Simulation summary

1. non-crystalline SiO₂ with 1 mol of OH per 6 mol of Si (simulation cell Si₃₆O₇₅H₆), reaction Si-O + H2S → Si-SH + H-O of one molecule with one Si-O bond, in the pre-reactive complex for attack at Si in 4-fold O coordination, at a typical 1.59 Å bond to a leaving O that links 2 Si at an angle of 172°: r2SCAN+rVV10 (remark: the glass is a bond-switching model) q_Bader(attacked Si) 3.27 e, QTAIM charge of the leaving O atom -1.65 e, Bader charge of the sulfur from the molecule 0.06 e, net atomic charge of the transferred H from Bader analysis -0.04 e
2. 4H-SiC (112̄0), clean, surface C atom (bonded to H and 3 Si; level with the adsorbate-free surface's top heavy atom) beside reacted H2S (split into SH (on Si) and H (on C)), θ = 0.93 nm⁻²: r2SCAN ΔSCF on r2SCAN+rVV10 geometries (remark: its lab check passed, but had no case like this; other products may be lower) EB(C 1s) (adsorbate-free surface E_vac = 0, calibrated to one experimental line) 288.55 eV, EB(C 1s) − EB(substrate C 1s) 0.74 eV, ΔBE_initial(C 1s) vs. substrate peak 0.38 eV, ΔBE_final(C 1s) vs. substrate peak 0.36 eV
3. reaction Ni(tmeda)Cl₂* + AlCl₃* → Ni(tmeda)Cl* + AlCl₄* on Al-terminated NiAl(100), tmeda: tetramethylethylenediamine: RPBE//rev-vdW-DF2 activation energy Ea (reference: reactants adsorbed separately) 0.43 eV
4. aqueous conversion of [Cr(C10H12N2O8)]⁻ (distorted octahedral, quartet, ligand bound by 2 amine N and 4 carboxyl O) to [Cr(C10H12N2O8)(H2O)]⁻ (octahedral, quartet, ligand bound by 2 amine N and 3 carboxyl O), balanced by liquid water; ligand, in any protonation state: ethylenediaminetetraacetate: LC-ωPBE-D3(BJ)/SMD//B3LYP-D4 with no outer waters (remark: not checked against measurements) change in standard Gibbs free energy at 25 °C 27.5 kJ mol⁻¹
5. bare monoclinic-phase HfO₂ (1̄11) substrate, surface Hf atom (bonded to 6 O, and to N of the adsorbate; 1.3 Å below the adsorbate-free surface's top heavy atom; one of 2 alike) beside reacted benzotriazole (split into C6H4N3 (on Hf) and H (on O)), θ = 0.76 nm⁻²: PBEsol ΔSCF on r2SCAN+rVV10 geometries (remark: its lab check passed, but had no case like this; other products may be lower; less sure for a transition metal in a compound) EB(Hf 4f7/2) − EB(substrate Hf 4f7/2) -0.07 eV
6. Ge on Si's site near the interface of HfO2/SiO2 on Si(001), 0.7 Å into the amorphous SiO2 from interface 2, the first interface of SiO2 with HfO2, at a site bonded to 4 O: HSE (remark: one site in one model) net spin moment, q = -2 0.00 μ_B, shortest bond length of the Ge atom, to O, charge state -2 1.847 Å, IAO charge of the Ge atom, charge state -2 0.86 e
7. rutile TiO₂ with 2 In_Ti and 1 V_O per 16-f.u. cell, most stable configuration found, cell and ions fully relaxed, P1 symmetry, ideal rutile axes (a ≤ b): DFT-LDA (remark: not checked against measurements; the rutile cell can't hold a distortion that may lower it; undoped rutile TiO2 comes out much too soft; includes local shifts around the defects) mean Ti polar displacement ⟨ua⟩ 0.033 Å, b component of the average Ti polar displacement 0.038 Å, mean polar off-centring of titanium along the c axis 0.005 Å, ionic polarization calculated from formal charges 8.2 μC/cm²
8. amorphous InGaZnO4, In atom (neighbours O at 2.15, 2.17, 2.19, 2.40 and 2.59 Å; H at 1.71 Å; nearest metal Zn at 3.00 Å; 1.71 Å from the defect) at an O vacancy holding one H (charge -1; as H on metal; the missing O was bonded to 1 In and 2 Ga; nearest metals Ga at 1.7 Å, Ga at 1.8 Å, In at 2.4 Å, Zn at 2.8 Å and Zn at 3.2 Å): r²SCAN (remark: such values missed their lab check, which had only other elements; a learned potential made the glass; metals trap two of the electrons, and in HSE06 such forms are almost never as stable as charge +1) ¹¹⁵In quadrupolar coupling constant C_Q -451 MHz, ηQ 0.66
9. Rh at the coincidence interface of Cu(111) with bcc Ta(110), one solute atom per 0.78 nm², with Ta strained 3.1% and -2.7% to fit a 14:10 surface-cell match at 10.2° rotation: r²SCAN (remark: not checked against measurements; an idealized interface, with no sites tried inside the Ta; the conductor would break within itself first) free-surface segregation energy of a solute from a substitutional site in bulk Cu to the Cu fracture surface (negative if bound) 0.10 eV
10. amorphous indium gallium oxide with an atomic In:Ga ratio of 3:1, In atom (bonded to 5 O and 1 H; to 5 O without the defect; 2.07 Å from the defect) at interstitial H (charge -1; as H on metal; nearest metals In at 2.0 Å, In at 2.1 Å, In at 2.1 Å, In at 2.4 Å and In at 4.0 Å): HSE06 on r2SCAN geometries (remark: such values missed their lab check, which had only other elements; a learned potential made the glass; usually not the lowest form at this charge) ¹¹⁵In quadrupolar coupling constant C_Q -263 MHz
11. gas-phase abstraction TaH3Cp2 + NH2 → TaH2Cp2 + NH3: ωB97X-D3(BJ) entropy of reaction at 298 K and 1 bar 5.5 J/(mol K), ΔZPE of reaction 14.1 kJ mol⁻¹
12. h-BN, C–C defect pair (C_N–C_N), at the measured lattice, charge +1, spin 1/2, about C2v symmetry, nucleus: B with 3 N at 1.43 to 1.46 Å, 2.92 Å from the atom with the most spin, mean of 2 alike: PBEsol on HSE06 geometries isotropic hyperfine parameter a for ¹¹B -2.93 MHz, dipolar hyperfine coupling T of ¹¹B (A∥ = a_iso + 2T) -0.53 MHz, e²qQ/h for ¹¹B 3.51 MHz, local spin population from Voronoi analysis 0.007 electrons
13. amorphous gallium zinc oxide with an atomic Ga:Zn ratio of 2:1, O atom (bonded to 2 Ga and 1 Zn; 3.71 Å from the defect) at interstitial H (charge -1; as a hydroxyl; nearest metals Zn at 2.3 Å, Ga at 2.5 Å, Ga at 3.1 Å, Zn at 3.4 Å and Ga at 3.4 Å): r²SCAN (remark: not checked against measurements; a learned potential made the glass; metals trap two of the electrons; without the cell's charged background, about 0.2 eV higher per unit of positive charge; with the core hole its sign may differ) initial-state ΔBE(O 1s) vs. the O mean in the defect-free film 0.18 eV, O 1s binding energy shift in the initial-state approximation, relative to the same atom without the defect 0.00 eV
14. SiO₂(101) (α-cristobalite, 4.9 single silanols/nm²), band of the symmetric Si-C stretch of CH3 bonded to Si (mixed with the symmetric Si-O stretch of O bonded to two Si; one mode per cell) at the reacting site before the step O-SiMe3* + HfCl4 → O-HfCl3* + SiMe3Cl (earlier: SiMe3(NMe2) binds at O-H and loses NMe2 as HNMe2), cell area 1.6 nm²: r2SCAN+rVV10 avg. bond length (stretching bonds) 1.860 Å, Cartesian harmonic force constant k coupling the two atoms along their bond 15.3 eV/Å²
15. amorphous In-Ga-Zn oxide (In:Ga:Zn = 3:2:1), O atom (bonded to 2 In and 2 Zn; 3.60 Å from the defect) at interstitial H (charge -1; as a hydroxyl; nearest metals Ga at 2.5 Å, In at 2.6 Å, Zn at 2.6 Å, Zn at 3.0 Å and In at 3.1 Å): LAK on r2SCAN geometries (remark: such values missed their lab check; a learned potential made the glass; it may ionize in a larger cell; metals trap two of the electrons, and in HSE06 such forms are almost never as stable as charge +1; includes a lasting rearrangement of the glass) NQCC C_Q for ¹⁷O -2.46 MHz
16. Al₂SiO₅/GaN(0001) interface with a nearby oxygen vacancy, 3.0 Å into the amorphous Al2SiO5 from interface 1, the Ga face, (0001), of GaN against Al2SiO5, total charge 0, reaction: the O vacancy + H2 → 2 H on its cations: HSE (remark: one path at one site in one model; may include a change elsewhere in the stack; not checked against measurements) ΔEIS vs. neutral site + H₂(g) 0.48 eV, transition-state energy relative to the isolated neutral site and gas-phase H₂ 1.28 eV, energy change from the isolated neutral site and gaseous H₂ to the final state -0.07 eV